| Compound | Symmetry | System | Method | Remark | Result |
|---|---|---|---|---|---|
| Hg8SeTe7 | No. 25 | (001) biaxial strain, ε = -1.2% | r²SCAN | - | lattice parameter a 4.568 Å; cell length b 9.142 Å; cell parameter along the c axis 13.24 Å; crystal density 7.737 g/cm^3; average nearest-neighbor distance 2.800 Å; shortest Te–neighbor distance in the first coordination shell 2.817 Å |
| HfZrMo4O16 | No. 12 | +3% strain applied along the [100] axis | GGA-PBEsol | doubtful | average electron effective mass 0.93 m0 |
| Fe7Ge | No. 139 | - | PET-OMat-S (machine-learned potential) | - | shear modulus (VRH average) 70.44 GPa; VRH-averaged elastic modulus E 180.2 GPa; C11 252.8 GPa; C12 41.30 GPa; C13 113.4 GPa; C33 182.3 GPa |
| LuAgP2 | No. 129 | - | GGA-PBEsol | - | density of states within about 0.2 eV of the Fermi energy 0.313 states/eV per atom |
| HfVO4 | No. 129 | - | HSE | - | maximum site-projected spin moment 1.090 μ_B |
| MnPt3 | No. 123 | +2.4% biaxial (001) strain at constant perpendicular cell length | PBEsol+DMFT | - | maximum long-time d-shell magnetic moment in the paramagnetic phase 3.742 μ_B; max. instantaneous d moment 3.875 μ_B |
| θ-TaN | No. 187 | -3.6% biaxial (10-10) strain at constant perpendicular cell length | revTPSS | - | density of states within about 0.2 eV of the Fermi energy 0.035 states/eV per atom |
| anticotunnite Mg2Si | - | -0.8% strain applied along the [001] axis | GGA-PBEsol | - | density of states within about 0.4 eV of the Fermi energy 0.221 states/eV per atom; strain energy 0.358 meV per atom; σ_uniaxial (tensile > 0) -0.886 GPa |
| FeAu9Cu2 | No. 123 | - | EAM (force field) | without LO-TO splitting | maximum zone-center phonon frequency (no LO-TO splitting) 178 cm⁻¹ |
| RaCrF6 | No. 166 | - | LDA+SOC | - | density of states within about 0.2 eV of the Fermi energy 0.934 states/eV per atom; maximum site-projected spin moment 1.657 μ_B |
| Pt3BiSb2 | No. 63 | - | HSE | - | atomic volume 21 Å³ per atom |
| CaCoFeGe2 | No. 119 | - | GGA-PBEsol | - | atomic volume 16 Å³ per atom |